chalcopyrite CuAlS2 (space group I-42d) / r2SCAN / electron mass in the lightest direction 0.34 mₑ / electron mass in the heaviest direction 0.66 mₑ / density-of-states mass of the electrons 0.52 mₑ / electrons' distance to the next band at their edge 0.02 eV / electrons' least distance to the next band, among the states near their edge 0.02 eV / hole mass in the lightest direction 1.19 mₑ; vs measured: electron mass = 0.12 m_e (single crystal, exciton reflectivity analysis), hole mass = 1.1 m_e (single crystal, heavy holes, topmost valence band V1, from exciton translation mass 1.0-1.3, exciton reflectivity analysis)
CsTlPo (space group P-43m) / PBE / calculated least direct gap 1.28 eV
LaGa6 (space group P4/nbm) / r2SCAN / density 6.50 g/cm³ / cohesive energy 3.40 eV/atom / states at Fermi level 0.17 per eV per atom
MoBeB (space group Cmcm) / r2SCAN / volume 10.4 Å³ per atom
CsBeAuS2 (space group Fmmm) / HSEsol / formation energy -0.96 eV per atom
CsKSr2Cl6 (space group Immm) / r²SCAN+rVV10 / Debye mean of the sound speeds 2.01 km/s / highest sound speed in any direction 4.33 km/s / lowest sound speed in any direction 1.41 km/s / acoustic impedance of a polycrystal 10.2 MRayl / least lattice thermal conductivity at 300 K by Cahill's model 0.38 W/(m K)
LiSrAlSb2 (space group P2/m) / PBE / magnetic moment 0.00 μB per atom
Fe7As (space group I4/mmm), transition: Curie / PBE / energy of disordered spins above the order 160 meV per spin / share of their size that disordered spins keep 88 % / change of pressure as the spins disorder -2.7 GPa
Pt3Be2Te2 (space group R-3m) / rev-vdW-DF2 / density 11.84 g/cm³ / energy above competing phases 150 meV/atom / states at Fermi level 0.48 per eV per atom
BaMgF4 (space group Cmc21) / r²SCAN+rVV10 / magnetic moment 0.00 μB per atom
TlSbTe2 (space group P-3m1) / r²SCAN+rVV10 / shear modulus 17.4 GPa / Young's modulus 44.7 GPa
quadruple perovskite SrCu3Fe4O12 (space group Im-3) / r2SCAN / density 5.97 g/cm³ / energy above competing phases 8 meV/atom / cohesive energy 4.76 eV/atom / states at Fermi level 0.14 per eV per atom
Tl5Te2Br (space group I4/mcm) / PBE / calculated least direct gap 0.26 eV
yellow-phase RbSnI3 (space group Pnma) / HSE06 / calculated band gap 2.58 eV
LiNiFeO3 (space group C2/m) / r²SCAN+U / largest atomic moment 3.96 μB / magnetisation 0.00 T / lead of parallel spins over the best other order -128 meV per magnetic atom
MnCl2 (space group Pnnm) / r²SCAN+U+rVV10 / density 3.16 g/cm³ / energy above competing phases 7 meV/atom; vs measured: MnCl2 (scacchite, R-3m): density = 2.977 g/cm³ (given as specific gravity)
TaOF3 (space group Cmcm) / HSE06 / calculated band gap 4.86 eV
SrPdZrSe3 (space group Cmcm), start: HSE06 / GW (G0W0@HSE06) / calculated band gap 0.30 eV
V2MoRuP4 (space group Pc) / r2SCAN / volume 13.6 Å³ per atom
AgCdSi3As5 (space group P1) / r2SCAN / formation energy -0.09 eV per atom
δ-NiIn / r2SCAN / bulk modulus 137 GPa
Li7BiO6 (space group R3) / r2SCAN / magnetic moment 0.00 μB per atom
Cs3Si2O3(OH)5 (space group Cm) / HSE06 / calculated least direct gap 5.75 eV
orthorhombic BaVS3 (space group Cmc21) / PBE / largest atomic moment 0.60 μB / magnetisation 0.07 T / size of the spin polarisation at Fermi level 75 % / lead of parallel spins over the best other order 7 meV per magnetic atom
Ba2(OH)4·3H2O (space group Pm) / r²SCAN+rVV10 / density 3.56 g/cm³ / energy above competing phases 39 meV/atom / cohesive energy 4.04 eV/atom
Sr2RuSi3 (space group Fmmm) / PBE / magnetic moment 0.00 μB per atom
Y2Be2O5 (space group C2/c) / r²SCAN, harmonic / lowest optical phonon at Γ (negative if imaginary) by r2SCAN -82 cm⁻¹ / highest phonon at Γ without the LO shift by r2SCAN 883 cm⁻¹ / lowest phonon among the waves that double the cell (negative if imaginary) by r2SCAN -88 cm⁻¹ / most imaginary phonon (negative, or 0 if there is none) by r2SCAN -88 cm⁻¹ / top of the phonon spectrum by r2SCAN 968 cm⁻¹
RbH (space group Pm-3m) / r2SCAN / magnetic moment 0.00 μB per atom
K2MnS2 (space group Ibam) / PBE / formation energy -1.04 eV per atom
LiVNi2Sb2 (space group R3m) / PBEsol / calculated least direct gap 0.58 eV
Y7FeI12 (space group R-3) / r²SCAN+rVV10 / formation energy -1.36 eV per atom
ScZrGe (space group P-62m) / a learned potential, which relaxed it where DFT didn't / volume, as a learned potential alone relaxes it 20.35 Å³ per atom / formation energy, as a learned potential alone relaxes it -0.664 eV per atom / energy above rivals, as a learned potential alone relaxes it 128 meV per atom